With r²SCAN, we obtain for a nitrogen dopant on an oxygen site in cassiterite (SnO2) (spin magnetic moments of 1 and 2 μB in charge states +4 and +3, respectively, metastable in charge state +3) (remark: it has rearranged away from the named sites; the same atoms are lower as another defect; one charge is never the lowest (negative U); such values missed their lab check) a ΔE_rel at q = +4, initial geometry q = +3 of 0.63 eV, a Huang–Rhys factor for lattice relaxation after the charge-state change +3 → +4, evaluated in charge state +4 of 18, an effective phonon energy ħΩ in charge state +4, along the +4/+3 configuration coordinate of 24 meV, an effective phonon energy ħΩ in charge state +3, along the +4/+3 configuration coordinate of 14 meV and a photoluminescence linewidth at 0 K for recombination of a valence-band hole with the defect in charge state +3 of 0.45 eV.

With B3LYP-D4/C-PCM, we obtain for the intermediate in the aqueous oxidation of the Si-C bond of Si(OH)F2-CH2SiH3 (a cluster model of SiC or SiCO) by H2SO5 (3 further explicit waters, etchant at 1 mol/L, its parts already together, multistep oxidation; at this point: adduct) a Si–C distance to the leaving group of 1.856 angstrom.

Calculations on diffusion of the pair of substitutional B and a vacancy on Si sites along the (112)[1-10] symmetric tilt grain boundary in C11b MoSi2 with GGA-PBEsol (remark: not checked against measurements) yield a segregation energy referenced to the identical defect in bulk MoSi2 (negative values favor segregation) of -3.24 eV.

With HSE06 on r2SCAN geometries, we obtain for an O atom (bonded to 3 Ga at 1.84 to 1.95 Å) in non-crystalline Ga-Zn oxide of metal composition Ga:Zn = 5:1 (defect-free, melt-quenched sample 6) (remark: such values missed their lab check; a learned potential made the glass) a ¹⁷O quadrupole coupling constant (C_Q) of 5.77 MHz.